Relaxed structures from a DFT study of interstitial Cl at the perfect 60° dislocation in Si (Fd-3m)

They can include metastable forms and reference structures, such as a clean host or a free molecule. Learned potentials proposed many of the starting structures, and made any amorphous part.

The defect in the dipole's cell (ClSi576, charge -1), relaxed in r2SCAN:
577
Lattice="18.2425 -18.9558 -1.0481 21.6862 18.9558 0.6063 0 0 15.3992" pbc="T T T"
Si 23.816 -0.396 -0.187
Si 25.952 0.453 -0.199
Si 17.625 -2.762 -0.061
Si 19.826 -16.199 0.008
Si 22.111 -15.401 0.021
Si 22.26 -5.923 0.05
Si 15.477 -3.599 0.007
Si 22.103 -3.556 -0.036
Si 24.309 -2.734 -0.016
Si 15.481 -15.433 0.064
Si 15.636 -13.083 0.133
Si 22.275 -13.032 0.07
Si 17.842 -12.25 0.087
Si 24.549 -12.268 0.111
Si 17.89 -9.891 0.106
Si 24.595 -9.873 0.109
Si 20.1 -9.085 0.081
Si 13.499 -6.836 0.145
Si 20.049 -6.721 0.05
Si 26.844 -6.644 0.124
Si 15.64 -5.952 0.087
Si 29.091 -3.301 0.142
Si 11.299 -3.181 0.143
Si 13.538 -9.154 0.174
Si 26.851 -9.07 0.168
Si 29.098 -5.754 0.188
Si 11.34 -9.887 0.342
Si 31.545 -2.633 0.347
Si 10.893 -0.933 0.332
Si 32.252 -0.326 0.412
Si 9.127 -6.145 0.482
Si 38.806 -0.424 0.508
Si 34.521 0.392 0.509
Si 6.912 -6.787 0.604
Si 9.144 -3.859 0.587
Si 34.949 2.73 0.726
Si 4.992 -2.747 0.755
Si 30.786 3.836 0.893
Si 33.023 6.763 0.879
Si 5.438 -0.411 0.968
Si 7.712 0.31 1.038
Si 1.153 0.413 0.971
Si 29.062 0.919 1.041
Si 30.807 6.121 0.998
Si 8.402 2.62 1.133
Si 28.596 9.863 1.141
Si 28.629 3.152 1.324
Si 10.842 3.291 1.342
Si 10.842 5.745 1.296
Si 26.438 6.812 1.34
Si 13.087 9.06 1.314
Si 26.397 9.131 1.31
Si 24.302 13.068 1.349
Si 17.676 5.912 1.433
Si 24.293 5.937 1.393
Si 13.094 6.635 1.359
Si 19.887 6.709 1.432
Si 19.835 9.073 1.401
Si 15.343 9.861 1.372
Si 22.047 9.878 1.376
Si 22.095 12.237 1.395
Si 15.389 12.255 1.37
Si 17.664 13.022 1.411
Si 24.459 15.42 1.417
Si 15.621 2.724 1.495
Si 22.309 2.749 1.54
Si 17.829 3.546 1.515
Si 24.459 3.586 1.47
Si 17.835 15.391 1.46
Si 20.121 16.189 1.472
Si 13.974 -0.459 1.675
Si 20.531 -0.412 1.723
Si 27.202 -0.272 1.736
Si 16.112 0.387 1.663
Si 22.705 0.405 1.729
Si 18.758 -15.399 1.944
Si 18.756 -3.568 1.88
Si 25.542 -3.497 1.936
Si 14.375 -2.81 1.927
Si 20.94 -2.759 1.87
Si 16.522 -16.237 1.967
Si 18.93 -13.039 2.001
Si 21.168 -12.238 1.996
Si 21.219 -9.87 2.006
Si 16.794 -9.099 2.036
Si 23.456 -9.08 2.023
Si 16.738 -6.745 2.012
Si 23.42 -6.7 1.986
Si 18.921 -5.928 1.968
Si 25.652 -5.882 2.025
Si 12.364 -3.911 2.047
Si 27.777 -2.608 1.999
Si 14.574 -12.265 2.067
Si 14.611 -9.928 2.095
Si 27.974 -9.919 2.112
Si 30.226 -6.619 2.141
Si 12.434 -6.193 2.123
Si 32.518 -5.88 2.241
Si 31.188 0.692 2.222
Si 10.234 -9.169 2.305
Si 32.647 -3.495 2.283
Si 34.992 -2.757 2.344
Si 10.228 -6.869 2.366
Si 35.512 -0.426 2.439
Si 37.778 0.38 2.449
Si 8.126 -2.953 2.547
Si 5.864 -5.965 2.552
Si 5.939 -3.638 2.648
Si 33.952 3.604 2.671
Si 10.847 -0.901 2.777
Si 31.749 2.922 2.752
Si 34.056 5.935 2.774
Si 2.194 -0.397 2.897
Si 4.482 0.406 2.936
Si 8.569 -0.671 2.958
Si 4.955 2.743 2.994
Si 29.714 6.816 2.975
Si 29.696 9.121 3.036
Si 7.301 3.466 3.059
Si 7.421 5.857 3.093
Si 27.552 6.022 3.241
Si 9.709 6.601 3.197
Si 11.964 9.905 3.219
Si 25.308 9.934 3.227
Si 12.149 2.624 3.322
Si 14.285 5.877 3.305
Si 16.52 6.692 3.344
Si 23.19 6.727 3.319
Si 16.481 9.072 3.308
Si 23.136 9.081 3.294
Si 18.72 9.86 3.325
Si 18.772 12.229 3.334
Si 25.344 12.26 3.259
Si 21.013 13.03 3.33
Si 25.548 2.791 3.413
Si 14.396 3.494 3.384
Si 21.176 3.557 3.447
Si 27.649 3.691 3.376
Si 21.006 5.916 3.363
Si 21.191 15.391 3.387
Si 23.435 16.222 3.37
Si 12.688 0.305 3.503
Si 18.992 2.748 3.461
Si 17.22 -0.424 3.631
Si 19.382 0.4 3.623
Si 23.915 -0.383 3.675
Si 26.078 0.486 3.679
Si 22.113 -3.551 3.815
Si 17.634 -2.768 3.796
Si 24.326 -2.733 3.835
Cl 29.219 -0.331 3.823
Si 19.823 -16.196 3.858
Si 15.47 -15.427 3.901
Si 22.105 -15.394 3.87
Si 22.272 -13.029 3.919
Si 17.842 -12.25 3.935
Si 20.102 -9.083 3.929
Si 20.051 -6.718 3.897
Si 15.639 -5.959 3.942
Si 22.263 -5.919 3.897
Si 15.488 -3.603 3.852
Si 11.221 -3.002 3.856
Si 15.634 -13.075 3.972
Si 24.544 -12.267 3.958
Si 17.89 -9.89 3.954
Si 24.591 -9.875 3.956
Si 26.845 -9.075 4.016
Si 13.511 -6.876 4.049
Si 26.839 -6.654 3.972
Si 29.085 -5.764 4.038
Si 29.082 -3.318 3.983
Si 13.541 -9.187 4.053
Si 11.335 -9.913 4.196
Si 31.518 -2.64 4.185
Si 32.109 -0.286 4.188
Si 9.136 -6.1 4.318
Si 34.438 0.413 4.341
Si 6.922 -6.761 4.444
Si 9.136 -3.801 4.411
Si 38.811 -0.429 4.364
Si 5.017 -2.748 4.621
Si 34.934 2.736 4.562
Si 33.01 6.733 4.735
Si 1.138 0.419 4.816
Si 30.797 3.763 4.768
Si 5.539 -0.423 4.858
Si 30.797 6.063 4.86
Si 7.882 0.289 4.975
Si 8.435 2.626 4.993
Si 28.599 9.886 4.983
Si 26.428 6.848 5.128
Si 26.394 9.16 5.126
Si 10.857 3.299 5.2
Si 10.848 5.75 5.15
Si 24.296 5.94 5.24
Si 13.098 6.638 5.21
Si 13.088 9.063 5.166
Si 15.344 9.862 5.225
Si 22.047 9.878 5.226
Si 22.097 12.239 5.246
Si 15.39 12.255 5.223
Si 24.307 13.065 5.208
Si 15.61 2.725 5.342
Si 28.716 2.954 5.343
Si 24.449 3.586 5.33
Si 17.672 5.908 5.284
Si 19.885 6.707 5.283
Si 19.835 9.072 5.251
Si 17.665 13.018 5.262
Si 17.837 15.384 5.31
Si 24.474 15.419 5.28
Si 20.119 16.186 5.322
Si 22.301 2.753 5.386
Si 17.825 3.54 5.365
Si 13.841 -0.504 5.497
Si 16.007 0.376 5.497
Si 20.548 -0.412 5.559
Si 22.711 0.409 5.551
Si 18.761 -3.57 5.734
Si 20.943 -2.76 5.719
Si 27.248 -0.297 5.698
Si 16.51 -16.232 5.811
Si 18.752 -15.402 5.794
Si 21.166 -12.24 5.848
Si 23.417 -6.703 5.837
Si 18.93 -5.929 5.818
Si 12.292 -3.742 5.809
Si 25.543 -3.501 5.8
Si 14.377 -2.813 5.764
Si 18.926 -13.041 5.852
Si 14.594 -12.275 5.922
Si 21.217 -9.872 5.857
Si 16.801 -9.095 5.887
Si 23.455 -9.083 5.873
Si 16.747 -6.741 5.863
Si 12.386 -6.067 5.938
Si 25.65 -5.886 5.874
Si 27.785 -2.629 5.864
Si 14.63 -9.95 5.955
Si 27.975 -9.914 5.961
Si 30.228 -6.616 5.984
Si 10.238 -9.15 6.144
Si 32.518 -5.869 6.09
Si 32.647 -3.477 6.116
Si 10.22 -6.847 6.205
Si 34.994 -2.753 6.19
Si 31.383 0.654 6.223
Si 35.489 -0.419 6.256
Si 37.768 0.383 6.292
Si 5.882 -5.96 6.406
Si 8.187 -2.952 6.419
Si 5.983 -3.629 6.511
Si 29.101 0.87 6.483
Si 34.003 3.625 6.533
Si 31.819 2.933 6.638
Si 34.074 5.95 6.63
Si 2.174 -0.393 6.727
Si 4.442 0.418 6.745
Si 4.954 2.749 6.835
Si 29.705 6.84 6.812
Si 8.771 -0.728 6.915
Si 7.301 3.481 6.9
Si 7.419 5.868 6.938
Si 29.699 9.141 6.875
Si 9.709 6.608 7.046
Si 27.571 3.884 7.137
Si 27.499 6.167 7.06
Si 23.141 9.084 7.144
Si 11.965 9.908 7.073
Si 25.325 9.911 7.081
Si 25.361 12.248 7.112
Si 12.151 2.593 7.18
Si 14.392 3.484 7.237
Si 14.282 5.87 7.158
Si 21.013 5.915 7.213
Si 16.516 6.688 7.195
Si 23.198 6.731 7.168
Si 16.479 9.067 7.158
Si 18.717 9.858 7.175
Si 18.769 12.226 7.184
Si 21.009 13.027 7.179
Si 21.184 15.388 7.236
Si 23.42 16.226 7.212
Si 18.993 2.748 7.311
Si 25.554 2.79 7.262
Si 21.177 3.555 7.299
Si 17.216 -0.419 7.445
Si 12.751 0.279 7.425
Si 23.806 -0.4 7.528
Si 19.391 0.399 7.453
Si 25.94 0.439 7.519
Si 17.625 -2.762 7.638
Si 19.826 -16.199 7.708
Si 22.111 -15.401 7.721
Si 22.259 -5.924 7.749
Si 15.477 -3.598 7.707
Si 22.103 -3.558 7.668
Si 24.309 -2.736 7.685
Si 15.484 -15.433 7.764
Si 15.637 -13.082 7.833
Si 22.275 -13.032 7.77
Si 17.842 -12.25 7.787
Si 24.549 -12.268 7.811
Si 17.89 -9.891 7.806
Si 24.595 -9.872 7.808
Si 20.1 -9.085 7.781
Si 13.499 -6.834 7.844
Si 20.048 -6.722 7.751
Si 26.844 -6.643 7.821
Si 15.64 -5.951 7.786
Si 29.091 -3.301 7.838
Si 11.299 -3.181 7.841
Si 13.539 -9.152 7.873
Si 26.851 -9.069 7.867
Si 29.099 -5.754 7.886
Si 11.34 -9.883 8.041
Si 31.542 -2.628 8.042
Si 10.893 -0.933 8.029
Si 32.237 -0.316 8.147
Si 9.127 -6.144 8.18
Si 38.811 -0.426 8.214
Si 34.514 0.397 8.217
Si 6.912 -6.785 8.301
Si 9.144 -3.858 8.285
Si 34.952 2.734 8.426
Si 4.992 -2.747 8.454
Si 30.794 3.843 8.594
Si 33.023 6.768 8.578
Si 5.439 -0.411 8.666
Si 7.713 0.31 8.736
Si 1.157 0.412 8.675
Si 30.808 6.127 8.701
Si 8.402 2.62 8.832
Si 28.595 9.865 8.838
Si 29.05 0.925 8.903
Si 28.637 3.173 9.048
Si 10.842 3.291 9.041
Si 10.842 5.745 8.996
Si 26.431 6.825 9.031
Si 13.087 9.059 9.015
Si 26.394 9.141 9.004
Si 24.302 13.069 9.045
Si 17.675 5.912 9.131
Si 24.29 5.939 9.096
Si 13.095 6.634 9.06
Si 19.886 6.71 9.13
Si 19.835 9.073 9.099
Si 15.344 9.861 9.074
Si 22.046 9.879 9.074
Si 22.095 12.238 9.092
Si 15.39 12.256 9.069
Si 17.665 13.021 9.112
Si 24.459 15.42 9.115
Si 15.62 2.725 9.194
Si 22.304 2.75 9.241
Si 17.828 3.547 9.213
Si 24.453 3.587 9.174
Si 17.837 15.389 9.161
Si 20.123 16.188 9.175
Si 13.973 -0.458 9.374
Si 20.524 -0.413 9.429
Si 16.11 0.388 9.362
Si 22.695 0.405 9.436
Si 27.173 -0.283 9.463
Si 18.76 -15.398 9.645
Si 18.754 -3.568 9.581
Si 25.544 -3.49 9.642
Si 14.375 -2.809 9.626
Si 20.936 -2.76 9.569
Si 16.524 -16.237 9.668
Si 18.93 -13.038 9.701
Si 21.169 -12.236 9.696
Si 21.221 -9.868 9.706
Si 16.795 -9.098 9.736
Si 23.458 -9.077 9.722
Si 16.737 -6.745 9.712
Si 23.421 -6.696 9.685
Si 18.92 -5.929 9.667
Si 25.655 -5.877 9.722
Si 12.364 -3.909 9.746
Si 27.785 -2.598 9.7
Si 14.576 -12.263 9.766
Si 14.611 -9.926 9.795
Si 27.975 -9.918 9.811
Si 30.229 -6.617 9.835
Si 12.435 -6.191 9.822
Si 32.52 -5.878 9.942
Si 10.235 -9.163 10.004
Si 32.64 -3.491 9.975
Si 34.99 -2.76 10.044
Si 31.184 0.711 9.975
Si 10.229 -6.864 10.066
Si 35.512 -0.429 10.136
Si 8.126 -2.952 10.246
Si 37.78 0.381 10.154
Si 5.865 -5.964 10.25
Si 5.94 -3.637 10.347
Si 33.959 3.614 10.369
Si 10.847 -0.9 10.474
Si 31.754 2.941 10.46
Si 34.056 5.944 10.474
Si 2.2 -0.399 10.598
Si 4.486 0.405 10.636
Si 8.569 -0.67 10.657
Si 4.957 2.744 10.694
Si 29.712 6.831 10.674
Si 29.695 9.132 10.735
Si 7.302 3.466 10.759
Si 7.421 5.858 10.793
Si 27.539 6.068 10.941
Si 9.71 6.602 10.897
Si 11.964 9.905 10.921
Si 25.306 9.94 10.924
Si 12.149 2.624 11.022
Si 14.286 5.876 11.005
Si 16.52 6.691 11.044
Si 23.186 6.733 11.017
Si 16.482 9.071 11.007
Si 23.133 9.086 10.993
Si 18.721 9.859 11.024
Si 18.774 12.227 11.033
Si 25.343 12.265 10.957
Si 21.015 13.029 11.029
Si 25.552 2.8 11.116
Si 14.395 3.494 11.084
Si 21.17 3.559 11.146
Si 27.631 3.749 11.063
Si 21.003 5.918 11.062
Si 21.194 15.389 11.088
Si 23.438 16.22 11.07
Si 12.688 0.305 11.202
Si 18.988 2.749 11.161
Si 17.213 -0.424 11.331
Si 19.374 0.401 11.324
Si 23.911 -0.386 11.38
Si 26.077 0.486 11.382
Si 22.108 -3.551 11.515
Si 17.631 -2.767 11.495
Si 24.323 -2.734 11.537
Si 19.826 -16.196 11.558
Si 15.468 -15.432 11.6
Si 22.108 -15.393 11.57
Si 22.274 -13.027 11.619
Si 17.841 -12.251 11.635
Si 20.101 -9.084 11.629
Si 20.05 -6.719 11.597
Si 15.639 -5.957 11.642
Si 22.263 -5.919 11.597
Si 15.486 -3.603 11.551
Si 11.221 -3 11.556
Si 15.631 -13.078 11.671
Si 24.547 -12.263 11.658
Si 17.889 -9.891 11.654
Si 24.594 -9.87 11.656
Si 26.85 -9.07 11.715
Si 13.512 -6.873 11.749
Si 26.84 -6.644 11.671
Si 29.092 -5.756 11.732
Si 29.079 -3.303 11.68
Si 13.543 -9.183 11.753
Si 11.338 -9.904 11.896
Si 31.51 -2.638 11.885
Si 32.076 -0.303 11.904
Si 9.136 -6.098 12.019
Si 34.418 0.406 12.026
Si 6.922 -6.756 12.144
Si 9.136 -3.799 12.111
Si 38.818 -0.431 12.063
Si 5.019 -2.748 12.321
Si 34.926 2.734 12.26
Si 33.015 6.744 12.435
Si 1.143 0.418 12.515
Si 30.805 3.793 12.467
Si 5.542 -0.424 12.558
Si 30.801 6.089 12.56
Si 7.884 0.289 12.675
Si 8.435 2.626 12.693
Si 28.598 9.892 12.684
Si 10.848 5.75 12.85
Si 26.417 6.87 12.832
Si 26.389 9.177 12.827
Si 10.858 3.299 12.9
Si 24.291 5.949 12.936
Si 13.098 6.637 12.91
Si 13.089 9.062 12.865
Si 15.345 9.86 12.924
Si 22.047 9.88 12.927
Si 22.098 12.239 12.946
Si 15.393 12.253 12.921
Si 24.309 13.064 12.91
Si 15.609 2.724 13.042
Si 28.708 3.015 13.002
Si 24.443 3.596 13.025
Si 17.672 5.908 12.984
Si 19.885 6.707 12.984
Si 19.835 9.072 12.952
Si 17.667 13.016 12.961
Si 17.837 15.382 13.009
Si 24.476 15.418 12.981
Si 20.121 16.185 13.021
Si 22.297 2.756 13.083
Si 17.824 3.54 13.065
Si 13.839 -0.504 13.197
Si 16.004 0.375 13.198
Si 22.703 0.411 13.25
Si 20.542 -0.412 13.256
Si 18.758 -3.571 13.432
Si 20.939 -2.76 13.418
Si 27.222 -0.313 13.366
Si 16.51 -16.232 13.51
Si 18.753 -15.401 13.493
Si 21.166 -12.239 13.547
Si 23.417 -6.701 13.537
Si 18.928 -5.93 13.518
Si 12.291 -3.741 13.509
Si 25.54 -3.501 13.497
Si 14.377 -2.812 13.464
Si 18.926 -13.041 13.551
Si 14.591 -12.279 13.622
Si 21.218 -9.871 13.556
Si 16.799 -9.097 13.587
Si 23.456 -9.082 13.573
Si 16.745 -6.742 13.562
Si 12.386 -6.066 13.638
Si 25.652 -5.885 13.576
Si 27.787 -2.628 13.558
Si 14.628 -9.953 13.654
Si 27.975 -9.913 13.66
Si 30.228 -6.611 13.685
Si 10.239 -9.148 13.845
Si 32.519 -5.871 13.786
Si 32.64 -3.48 13.82
Si 10.22 -6.845 13.906
Si 34.99 -2.756 13.886
Si 35.481 -0.42 13.944
Si 31.36 0.652 13.904
Si 37.765 0.385 13.981
Si 29.073 0.909 14.037
Si 5.882 -5.959 14.108
Si 8.187 -2.952 14.12
Si 5.984 -3.629 14.212
Si 33.995 3.617 14.233
Si 31.806 2.932 14.331
Si 34.07 5.944 14.329
Si 2.176 -0.394 14.426
Si 4.444 0.417 14.445
Si 4.955 2.749 14.535
Si 29.704 6.848 14.514
Si 8.771 -0.728 14.616
Si 7.302 3.481 14.6
Si 7.42 5.868 14.638
Si 29.699 9.147 14.575
Si 9.709 6.608 14.745
Si 27.566 3.899 14.827
Si 27.495 6.18 14.754
Si 23.14 9.086 14.845
Si 11.964 9.91 14.77
Si 25.325 9.912 14.789
Si 25.362 12.248 14.816
Si 12.152 2.593 14.881
Si 25.553 2.798 14.943
Si 14.392 3.483 14.937
Si 14.282 5.869 14.858
Si 21.012 5.916 14.913
Si 16.516 6.687 14.895
Si 23.196 6.733 14.869
Si 16.479 9.066 14.857
Si 18.717 9.857 14.875
Si 18.77 12.226 14.885
Si 21.009 13.027 14.88
Si 21.185 15.387 14.935
Si 23.422 16.225 14.912
Si 18.993 2.748 15.01
Si 21.177 3.556 15
Si 17.215 -0.42 15.145
Si 12.751 0.278 15.126
Si 19.389 0.4 15.152
